{"compound": "gas-phase dissociative ionization e⁻ + Si(OMe)3(OPh) → Si(OMe)3⁺ + OPh + 2 e⁻", "method": "r2SCAN-D4//ωB97X-D3(BJ)", "remark": "not checked against measurements", "thermodynamic energy threshold E_thr at 0 K [eV]": 10.47}
{"compound": "fragmentation of a free In(OSiH3) molecule into In⁺ + SiH3O⁻ by inelastic electron scattering", "method": "B2GP-PLYP-D3(BJ)//ωB97X-D3(BJ)", "remark": "not checked against measurements", "thermodynamic energy threshold E_thr at 0 K [eV]": 7.07}
{"compound": "gas-phase dissociative electron attachment e⁻ + Ru(allyl)2(CO)2 → Ru(allyl)(CO)2 + allyl⁻", "method": "r2SCAN-D4//ωB97X-D3(BJ)", "remark": "not checked against measurements", "thermodynamic energy threshold E_thr at 0 K [eV]": 1.88}
{"compound": "F atom elimination from SiOF(OH) upon gas-phase electron capture to leave the SiO(OH)⁻ anion", "method": "B2GP-PLYP-D3(BJ)//ωB97X-D3(BJ)", "remark": "not checked against measurements", "thermodynamic energy threshold E_thr at 0 K [eV]": 3.77}
{"compound": "RhF⁺ + OH + 2e⁻ channel in electron ionization of gas-phase RhF(OH)", "method": "B2GP-PLYP-D3(BJ)//ωB97X-D3(BJ)", "remark": "not checked against measurements", "thermodynamic energy threshold E_thr at 0 K [eV]": 12.56}
{"compound": "gas-phase dissociative electron attachment e⁻ + GeH(NMe2)2 → GeH(NMe2)⁻ + NMe2", "method": "PBE0-D3(BJ)//ωB97X-D3(BJ)", "remark": "not checked against measurements", "thermodynamic energy threshold E_thr at 0 K [eV]": 0.95}
{"compound": "SiH2⁺ + SH + 2e⁻ channel in electron ionization of gas-phase SiH2(SH)", "method": "PBE0-D3(BJ)//ωB97X-D3(BJ)", "remark": "not checked against measurements", "thermodynamic energy threshold E_thr at 0 K [eV]": 12.00}
{"compound": "gas-phase ion-pair formation e⁻ + Si(vinyl)Cl → SiCl⁺ + C2H3⁻ + e⁻", "method": "r2SCAN-D4//ωB97X-D3(BJ)", "remark": "not checked against measurements", "thermodynamic energy threshold E_thr at 0 K [eV]": 10.38}
{"compound": "gas-phase reaction e + SOBr2 → SBr2 + O⁺ + 2e", "method": "r2SCAN-D4//ωB97X-D3(BJ)", "remark": "not checked against measurements", "thermodynamic energy threshold E_thr at 0 K [eV]": 18.24}
{"compound": "gas-phase reaction e + SiH2BrI → SiH2I + Br⁺ + 2e", "method": "B2GP-PLYP-D3(BJ)//ωB97X-D3(BJ)", "remark": "not checked against measurements", "thermodynamic energy threshold E_thr at 0 K [eV]": 15.48}
{"compound": "gas-phase DEA channel Ru(C6H6)2 + e⁻ → Ru(C6H6)⁻ + C6H6", "method": "r2SCAN-D4//ωB97X-D3(BJ)", "remark": "not checked against measurements", "thermodynamic energy threshold E_thr at 0 K [eV]": 1.39}
{"compound": "gas-phase dissociative electron attachment e⁻ + GeHEt → GeEt + H⁻", "method": "B2GP-PLYP-D3(BJ)//ωB97X-D3(BJ)", "remark": "not checked against measurements", "thermodynamic energy threshold E_thr at 0 K [eV]": 2.32}
{"compound": "dissociative electron ionisation of isolated Mo(N2) (products: Mo, N2⁺, 2 e⁻)", "method": "B2GP-PLYP-D3(BJ)//ωB97X-D3(BJ)", "remark": "not checked against measurements", "thermodynamic energy threshold E_thr at 0 K [eV]": 15.58}
{"compound": "the gas-phase dissociative ionization e⁻ + SiMe(CF3) → Si(CF3) + CH3⁺ + 2 e⁻", "method": "r2SCAN-D4//ωB97X-D3(BJ)", "remark": "not checked against measurements", "thermodynamic energy threshold E_thr at 0 K [eV]": 13.20}
{"compound": "F atom elimination from InF(OH)2 upon gas-phase electron capture to leave the In(OH)2⁻ anion", "method": "PBE0-D3(BJ)//ωB97X-D3(BJ)", "remark": "not checked against measurements", "thermodynamic energy threshold E_thr at 0 K [eV]": 2.14}
{"compound": "gas-phase dissociative ionization e⁻ + GaMe2(SH) → GaMe2 + SH⁺ + 2 e⁻", "method": "ωB97M-V//ωB97X-D3(BJ)", "remark": "not checked against measurements", "thermodynamic energy threshold E_thr at 0 K [eV]": 14.19}
{"compound": "gas-phase dissociative electron attachment e⁻ + Mo(EtCp)(NO) → Mo(EtCp)⁻ + NO", "method": "B2GP-PLYP-D3(BJ)//ωB97X-D3(BJ)", "remark": "not checked against measurements; a ground state's spin is unsure; spin-contaminated", "thermodynamic energy threshold E_thr at 0 K [eV]": 2.43}
{"compound": "the gas-phase dissociative ionization e⁻ + RuMeF3 → RuF3⁺ + CH3 + 2 e⁻", "method": "ωB97M-V//ωB97X-D3(BJ)", "remark": "not checked against measurements; a ground state's spin is unsure", "thermodynamic energy threshold E_thr at 0 K [eV]": 12.74}
{"compound": "gas-phase reaction e + WOCl3 → WOCl2 + Cl⁺ + 2e", "method": "ωB97M-V//ωB97X-D3(BJ)", "remark": "not checked against measurements; a ground state's spin is unsure", "thermodynamic energy threshold E_thr at 0 K [eV]": 16.73}
{"compound": "gas-phase DEA channel W(CO)2(N2) + e⁻ → W(CO)2⁻ + N2", "method": "PBE0-D3(BJ)//ωB97X-D3(BJ)", "remark": "not checked against measurements", "thermodynamic energy threshold E_thr at 0 K [eV]": -0.09}
{"compound": "the gas-phase ion-pair formation e⁻ + CrOCl4 → CrOCl3⁺ + Cl⁻ + e⁻", "method": "ωB97M-V//ωB97X-D3(BJ)", "remark": "not checked against measurements; the double hybrid and the other functionals disagree; spin-contaminated", "thermodynamic energy threshold E_thr at 0 K [eV]": 7.31}
{"compound": "the gas-phase ion-pair formation e⁻ + Rh(acac)(C4H6) → Rh(acac)⁻ + 1,3-C4H6⁺ + e⁻", "system": "acac: acetylacetonato, ligand: butadiene", "method": "ωB97M-V//ωB97X-D3(BJ)", "remark": "not checked against measurements; a ground state's spin is unsure; spin-contaminated", "thermodynamic energy threshold E_thr at 0 K [eV]": 11.09}
{"compound": "H atom elimination from CH3Cl upon gas-phase electron capture to leave the CH2Cl⁻ anion", "method": "ωB97M-V//ωB97X-D3(BJ)", "remark": "not checked against measurements", "thermodynamic energy threshold E_thr at 0 K [eV]": 3.53}
{"compound": "gas-phase dissociative electron attachment e⁻ + CH2C≡CH → CH2C + CH⁻", "system": "parent molecule: propargyl radical", "method": "PBE0-D3(BJ)//ωB97X-D3(BJ)", "remark": "not checked against measurements", "thermodynamic energy threshold E_thr at 0 K [eV]": 5.74}